DFT results

At the N12 level, Mn4NiPd5Cu2 intermetallic (space group I4/mmm, no. 139) (remark: doubtful: it includes the strain energy of another functional's geometry) shows a formation energy referenced to the P4/mmm phases of Mn2Pd3Cu and Mn2Ni3Cu of 16.04 meV per atom.